{"compound": "SnSr₃Ba₂S₆", "space_group": "C2, No. 5", "method": "PET-MAD-S 1.6 (machine-learned potential)", "shear modulus (Hill average) [GPa]": 27.48, "Young's modulus (Hill average) [GPa]": 68.57, "highest zone-centre vibration of the computed cell [cm⁻¹]": 248.3, "energy of mixing from Ba5SnS6 and Sr5SnS6 in the C2/m structure [meV/atom]": 9.676, "Poisson's ratio (Hill average)": 0.248, "longitudinal speed of sound in a polycrystal [km/s]": 4.504}
{"compound": "Ga₄Ti₂Ca", "space_group": "I4/mmm, No. 139", "method": "PET-OMat-S (machine-learned potential)", "shear modulus (Hill average) [GPa]": 52.17, "Young's modulus (Hill average) [GPa]": 127.3, "elastic constant C11 [GPa]": 136.5, "elastic constant C12 [GPa]": 64.20, "elastic constant C13 [GPa]": 35.79, "elastic constant C33 [GPa]": 140.1}
{"compound": "Cu₂SiSe₃", "space_group": "Cmc2₁, No. 36", "method": "PET-OMAD-S (machine-learned potential)", "shear modulus (Hill average) [GPa]": 29.26, "Young's modulus (Hill average) [GPa]": 77.18, "highest zone-centre vibration of the computed cell [cm⁻¹]": 416.9, "Poisson's ratio (Hill average)": 0.319, "longitudinal speed of sound in a polycrystal [km/s]": 4.535, "transverse speed of sound in a polycrystal [km/s]": 2.338}
{"compound": "TaFr₂OCl₅", "space_group": "I4mm, No. 107", "method": "PET-MAD-S 1.6 (machine-learned potential)", "shear modulus (Hill average) [GPa]": 7.16, "Young's modulus (Hill average) [GPa]": 18.58, "elastic constant C11 [GPa]": 29.23, "elastic constant C12 [GPa]": 6.49, "elastic constant C13 [GPa]": 10.64, "elastic constant C33 [GPa]": 24.06}
{"compound": "ScCuSSe", "space_group": "C2/m", "method": "PET-OMat-S (machine-learned potential)", "shear modulus (Hill average) [GPa]": 33.16, "Young's modulus (Hill average) [GPa]": 84.89, "Poisson's ratio (Hill average)": 0.280, "longitudinal speed of sound in a polycrystal [km/s]": 4.852, "transverse speed of sound in a polycrystal [km/s]": 2.682, "elastic Debye temperature [K]": 329.0}
{"compound": "Pd10Au2InBi3", "space_group": "Pmmm", "method": "PET-OMAD-S (machine-learned potential)", "shear modulus (Hill average) [GPa]": 36.29, "Young's modulus (Hill average) [GPa]": 100.3, "highest zone-centre vibration of the computed cell [cm⁻¹]": 170.9, "energy of mixing from Pd5AuIn2 and Pd5AuBi2 in the I4/mmm structure [meV/atom]": -8.037, "Poisson's ratio (Hill average)": 0.382, "longitudinal speed of sound in a polycrystal [km/s]": 3.758}
{"compound": "RuV₂", "space_group": "P-3m1, No. 164", "method": "MACE-MPA-0 (machine-learned potential)", "shear modulus (Hill average) [GPa]": 94.46, "Young's modulus (Hill average) [GPa]": 251.3, "elastic constant C11 [GPa]": 361.8, "elastic constant C12 [GPa]": 174.7, "elastic constant C13 [GPa]": 194.1, "elastic constant C33 [GPa]": 369.0}
{"compound": "ZnSi₂O₅", "space_group": "Cmcm, No. 63", "method": "MACE-MPA-0+D3(BJ) (machine-learned potential)", "shear modulus (Hill average) [GPa]": 77.89, "Young's modulus (Hill average) [GPa]": 205.0, "Poisson's ratio (Hill average)": 0.316, "longitudinal speed of sound in a polycrystal [km/s]": 8.207, "transverse speed of sound in a polycrystal [km/s]": 4.258, "elastic Debye temperature [K]": 664.5}
{"compound": "Ag₂Se₃STa₂O₁₄", "space_group": "Pm, No. 6", "method": "MACE-MPA-0+D3(BJ) (machine-learned potential)", "shear modulus (Hill average) [GPa]": 28.89, "Young's modulus (Hill average) [GPa]": 68.21, "highest zone-centre vibration of the computed cell [cm⁻¹]": 906.1, "energy of mixing from AgSe2TaO7 and AgS2TaO7 in the Cmcm structure [meV/atom]": 1.008, "Poisson's ratio (Hill average)": 0.180}
{"compound": "Fe₄HfGe₆", "space_group": "I-42m, No. 121", "method": "PET-OMat-S (machine-learned potential)", "shear modulus (Hill average) [GPa]": 84.74, "Young's modulus (Hill average) [GPa]": 213.8, "elastic constant C11 [GPa]": 283.2, "elastic constant C12 [GPa]": 53.06, "elastic constant C13 [GPa]": 99.97, "elastic constant C33 [GPa]": 273.6}
{"compound": "Ru₂PbO₆", "space_group": "P-31m, No. 162", "method": "MACE-MPA-0 (machine-learned potential)", "shear modulus (Hill average) [GPa]": 30.39, "Young's modulus (Hill average) [GPa]": 79.29, "elastic constant C11 [GPa]": 153.6, "elastic constant C12 [GPa]": 80.56, "elastic constant C13 [GPa]": 32.87, "elastic constant C33 [GPa]": 73.87}
{"compound": "Zn₃Sb₂O₆", "space_group": "P2₁/c, No. 14", "method": "SevenNet-0+D3(BJ) (machine-learned potential)", "shear modulus (Hill average) [GPa]": 16.85, "Young's modulus (Hill average) [GPa]": 41.47, "highest zone-centre vibration of the computed cell [cm⁻¹]": 673.5, "Poisson's ratio (Hill average)": 0.230, "longitudinal speed of sound in a polycrystal [km/s]": 3.043, "transverse speed of sound in a polycrystal [km/s]": 1.801}
{"compound": "WYN₂", "space_group": "Pnma, No. 62", "method": "MACE-MPA-0 (machine-learned potential)", "shear modulus (Hill average) [GPa]": 113.3, "Young's modulus (Hill average) [GPa]": 290.6, "Poisson's ratio (Hill average)": 0.282, "longitudinal speed of sound in a polycrystal [km/s]": 6.036, "transverse speed of sound in a polycrystal [km/s]": 3.324, "elastic Debye temperature [K]": 479.4}
{"compound": "IrNaK₂H₆", "space_group": "Fm-3m, No. 225", "method": "DFT-PBEsol", "shear modulus (Hill average) [GPa]": 20.71, "Young's modulus (Hill average) [GPa]": 51.09, "elastic constant C11 [GPa]": 52.51, "elastic constant C12 [GPa]": 21.61, "elastic constant C44 [GPa]": 25.20}
{"compound": "Al₄BaO₇", "space_group": "C2/c, No. 15", "method": "MACE-MPA-0 (machine-learned potential)", "shear modulus (Hill average) [GPa]": 45.96, "Young's modulus (Hill average) [GPa]": 118.7, "Poisson's ratio (Hill average)": 0.291}
{"compound": "SnRh₆Ti₃Ge₂", "space_group": "Immm, No. 71", "method": "PET-OMAD-S (machine-learned potential)", "shear modulus (Hill average) [GPa]": 77.46, "Young's modulus (Hill average) [GPa]": 205.4, "highest zone-centre vibration of the computed cell [cm⁻¹]": 263.0, "energy of mixing from TiRh2Sn and TiRh2Ge in the I4/mmm structure [meV/atom]": 2.142, "Poisson's ratio (Hill average)": 0.326, "longitudinal speed of sound in a polycrystal [km/s]": 5.503}